Simulation summary

PBEsol ΔSCF on r²SCAN geometries predicts that the Rh_Ge defect in α-Ge (at the measured lattice, charge -1, atom: Ge with 1 Rh at 2.36 Å and 3 Ge at 2.40 to 2.47 Å, 2.4 Å from the defect) (remark: such values missed their lab check; one k-point can split like atoms by about 0.3 eV) has an EB(Ge 2p) − EB(Ge 2p, perfect crystal) of -0.78 eV.